Q: What does hybrid DFT (HSE06) give for a neutral scandium antisite on the palladium site in Sc₄PdAu₂Ga [R3̄m] (32-atom supercell, elemental reference states) (remark: doubtful: it includes the strain energy of another functional's geometry)?
A: The formation enthalpy is 2.8 eV.

Q: What does DFT (r2SCAN) give for the neutral platinum vacancy (site 1 of 3) in Pt₅PdGe₂Si [Cm] (27-atom supercell, elemental reference states)?
A: The formation enthalpy is 0.3 eV.

Q: What does r²SCAN-L give for the neutral silicon vacancy (6-fold site) in Nb₁₀Si₇ [P3̄1m] (Nb-rich limit, 34-atom supercell) (remark: doubtful: it includes the strain energy of another functional's geometry)?
A: The formation enthalpy is -0.1 eV.

Task: estimate the PET-MAD-S 1.6 (machine-learned potential) result for neutral argon at an interstitial site in Sr₂Ir₂GaSi [P4mm] (24-atom supercell, elemental reference states).
Answer: formation enthalpy 2.3 eV

Q: What does DFT (r2SCAN) give for a neutral O vacancy (next to 1 Hf and 2 V) in V4HfTiO10 [Amm2] (48-atom cell, from the pure elements) (remark: doubtful: two programs disagree under PBEsol)?
A: The formation enthalpy is 6.3 eV.

Task: estimate the DFT (PBEsol) result for a neutral cobalt antisite on the zirconium site in ZrCo₂Zn [Fm3̄m] (32-atom supercell, elemental reference states).
Answer: formation enthalpy 2.2 eV

Q: What does hybrid DFT (HSE06) give for a neutral zirconium antisite on the sulfur site in Zr₅S₂ [P1̄] (S-rich limit, 28-atom supercell) (remark: doubtful: it includes the strain energy of another functional's geometry)?
A: The formation enthalpy is 7.3 eV.

Q: What does DFT (PBEsol) give for a neutral magnesium antisite on the lithium site (next to 4 Li and 4 Si) in Li₂MgSi [F4̄3m] (64-atom supercell, elemental reference states) (remark: doubtful)?
A: The formation enthalpy is 0.6 eV.

Q: What does TM give for the neutral oxygen vacancy (site 1 of 3) in BaSrAl₄O₈ [Imm2] (28-atom supercell, elemental reference states) (remark: doubtful: it includes the strain energy of another functional's geometry)?
A: The formation enthalpy is 6.2 eV.

Q: What does hybrid DFT (HSE06) give for neutral oxygen at an interstitial site in Cd₂Zn₅S₅Se₂ [R3m] (42-atom supercell, elemental reference states) (remark: doubtful: it includes the strain energy of another functional's geometry)?
A: The formation enthalpy is 0.6 eV.

Task: estimate the DFT (r2SCAN) result for the neutral yttrium self-interstitial in Y₃Zn₂Si₄ [C2/m] (27-atom supercell, elemental reference states).
Answer: formation enthalpy 4.6 eV

Task: estimate the vdW-DF3-opt2 result for a neutral platinum antisite on the tin site (next to 4 S and 2 Se) in SnPtS₃Se [C2/m] (48-atom supercell, elemental reference states) (remark: doubtful: it includes the strain energy of another functional's geometry).
Answer: formation enthalpy 0.0 eV